DFT results

r2SCAN+rVV10 gives P-62m TaN(10-11) on F-43m BeS(110) (remark: this method failed a lab check: work of separation) a work of separation of 1.34 J/m². r2SCAN+rVV10 gives Ia-3 Mg3P2(100) on I-42m Cu2CdGeSe4(001) a work of separation of 0.659 J/m², a shortest distance across of 2.23 Å and an interface dipole of -1.10 eV. r2SCAN+rVV10 predicts that I4/mmm Rb2CaH4(001) on P21 Te2O5(001) has a work of separation of 0.655 J/m², a shortest distance across of 1.77 Å and an interface dipole of -2.74 eV. r2SCAN+rVV10 predicts that Bi12GeO20(100) on Zr3GeO8(001) has a work of separation of 1.16 J/m², a shortest distance across of 2.10 Å and an interface dipole of -1.26 eV. r2SCAN+rVV10 predicts that Cu(110) on TiO2(110) (P42/mnm), lattice match 2 (remark: this method failed a lab check: work of separation) has a work of separation of 1.10 J/m². r2SCAN+rVV10 gives Al(100) on TmOI(001) (remark: this method failed a lab check: work of separation) a work of separation of 0.253 J/m². r2SCAN+rVV10 gives KMgH3(110) on CuInS2(101), lattice match 2 a work of separation of 0.939 J/m², a shortest distance across of 1.83 Å and an interface dipole of -1.37 eV. r2SCAN+rVV10 predicts that hexagonal Co(0001) on Li2CeN2(0001) (remark: this method failed a lab check: work of separation) has a work of separation of 0.933 J/m². r2SCAN+rVV10 predicts that Na2Te(110) on Ge(110) has a work of separation of 0.786 J/m², a shortest distance across of 2.76 Å and an interface dipole of -1.42 eV. r2SCAN+rVV10 gives Sn(100) on top of Zr-terminated Zr2SnC(0001) (211 MAX structure) a work of separation of 3.13 J/m², a work of adhesion (at most twice the metal's surface energy) of 1.19 J/m², a contact angle of 0 degrees and a spacing of 2.54 Å. r2SCAN+rVV10 gives bilayer CaHBr a work of separation of 0.270 J/m², a shear stiffness of 31.4 GPa/nm and a gap between the layers' outermost nuclei of 2.73 Å. r2SCAN+rVV10 gives Fm-3m Pt(111) on Cmc21 WP2(010), fit 2 a work of separation of 2.93 J/m², a shortest distance across of 2.21 Å and a contact potential of 0.727 eV.